Computed values

LDA gives the Fe-Mn-Pt-Ni compound Fe<sub>3</sub>MnPt<sub>3</sub>Ni<sub>5</sub> (Pmmm) a DOS within ~0.4 eV of E<sub>F</sub> of 0.990 states/eV per atom, a near-E<sub>F</sub> spin polarization of -43.11 % and a highest spin moment of any atom of 3.211 μ_B.
WC predicts that WSbO4 (I41/a) has a DOS within ~0.4 eV of E<sub>F</sub> of 0.443 states/eV per atom.
PBE predicts that CuAu-I-type platinum manganese has a DOS within ~0.4 eV of E<sub>F</sub> of 0.527 states/eV per atom and a highest spin moment of any atom of 3.448 μ_B. When it is measured, the ordered moment is 4.3 μB (for Mn, neutron diffraction).
PBE gives HfZr2N3 (P-3m1) (+0.5% uniaxial strain along [11-20]) a DOS within ~0.4 eV of E<sub>F</sub> of 0.268 states/eV per atom, a strain energy of 0.380 meV/atom and a uniaxial stress (tension positive) of 2.122 GPa.
r2SCAN gives SrEu (Cmmm) a DOS within ~0.4 eV of E<sub>F</sub> of 1.478 states/eV per atom and a highest spin moment of any atom of 7.296 μ_B.
PBEsol gives Al<sub>8</sub>C<sub>3</sub>N<sub>4</sub> (R-3m) (at 10 gigapascals) a DOS within ~0.4 eV of E<sub>F</sub> of 0.094 states/eV per atom.
r2SCAN gives the Co-Ni-Ir compound Co<sub>10</sub>NiIr (P3m1) a DOS within ~0.4 eV of E<sub>F</sub> of 0.819 states/eV per atom, a near-E<sub>F</sub> spin polarization of -62.85 % and a highest spin moment of any atom of 2.029 μ_B.
PBEsol predicts that TaSiC<sub>2</sub> (P3m1) (ordering with P3m1 symmetry, 12% of pairs unlike) has a DOS within ~0.4 eV of E<sub>F</sub> of 0.219 states/eV per atom and a total energy with respect to the P63mc-ordered phase of -131.0 meV/atom.
AM05 predicts that Pt<sub>5</sub>Pd<sub>3</sub>Pb<sub>2</sub>Ge<sub>2</sub> (platinum palladium lead germanide) (Pmm2) (at 4.5 gigapascals) has a DOS within ~0.4 eV of E<sub>F</sub> of 0.400 states/eV per atom.
revPBE predicts that indium metal (R-3m) has a DOS within ~0.4 eV of E<sub>F</sub> of 0.450 states/eV per atom.
LDA gives pyrite-type cobalt ditelluride a DOS within ~0.4 eV of E<sub>F</sub> of 0.679 states/eV per atom.
PBE gives CuSeS (Pca2<sub>1</sub>) (under biaxial strain of +3% in the (001) plane, other dimensions fixed) a DOS within ~0.4 eV of E<sub>F</sub> of 0.586 states/eV per atom, a strain energy of 13.42 meV/atom and a mean biaxial stress (tension positive) of 3.653 GPa.
r2SCAN gives TaW<sub>5</sub>N<sub>6</sub> (tantalum tungsten nitride) (Pm) (-0.8% (001) biaxial strain) a DOS within ~0.4 eV of E<sub>F</sub> of 0.431 states/eV per atom, a strain energy of 2.582 meV/atom and a mean biaxial stress (tension positive) of -4.910 GPa.
r2SCAN gives PbSiCSn (P3m1) a DOS within ~0.4 eV of E<sub>F</sub> of 0.334 states/eV per atom.
PBEsol predicts that the W-Mo-Al compound WMoAl<sub>10</sub> (P312) (at 16 gigapascals) has a DOS within ~0.4 eV of E<sub>F</sub> of 0.174 states/eV per atom.
AM05 gives Si<sub>3</sub>C<sub>2</sub>Ge (Cm) (+1.5% (001) biaxial strain) a DOS within ~0.4 eV of E<sub>F</sub> of 0.122 states/eV per atom.